First-principles data

Formula & System & Functional & Remark & Result \\
\hline
sinoite (Si2N2O) & Al substitutional on Si (AlSi), charge +1, spin 1, about C1 symmetry, nucleus: O with 2 Si at 1.60 to 1.64 Å, 2.65 Å from the atom with the most spin, mean of 2 alike & HSE06 & - & isotropic ¹⁷O hyperfine coupling a -5.51 MHz; axial ¹⁷O hyperfine coupling b (A∥ = a + 2b) -2.62 MHz; quadrupole coupling eQVzz/h of ¹⁷O -5.11 MHz; field-gradient asymmetry η 0.25; net spin on the atom (in its Voronoi cell) 0.027 electrons; net s spin on the atom (in its PAW sphere) 0.002 electrons \\
α-cristobalite SiO2(101) with a single-silanol density of 4.9 nm⁻² & band of the O-H stretch of OH bonded to Hf and Si (one mode per cell) at the reacting site before the step Hf-O-H* + ZrCl4 → Hf-O-ZrCl3* + HCl (earlier: HfCl4 binds at O-H and loses Cl as HCl, then H2O replaces the grafted group's Cl with OH, releasing HCl (three times)), lateral cell size 1.6 nm² & r²SCAN+rVV10 & such values missed their lab check in r2SCAN+rVV10 & harmonic wavenumber 3693 cm-1; anharmonic wavenumber (Morse estimate) 3501 cm-1; harmonic wavenumber with D in place of H 2688 cm-1 \\
inward diffusion of O at the Ir(111) surface & the most weakly bound atom of an adsorbed layer of 10.3 O atoms/nm² (6 per cell), with the others left on the surface, from its most stable site up to 2.15 Å deep to that 2.15 to 4.3 Å deep & rev-vdW-DF2 + harmonic transition-state theory & not checked against measurements & log10 of the rate constant in s⁻¹ (200 °C) -18.0; log10 of the rate constant in s⁻¹ (300 °C) -12.5; log10 of the rate constant in s⁻¹ (400 °C) -8.7 \\
dissociative electron capture by gaseous IrH(CO)3 to form the IrH(CO)2⁻ anion and neutral CO & - & CCSD(T)//ωB97X-D3(BJ) & not checked against measurements & thermochemical threshold energy at 0 K 0.19 eV \\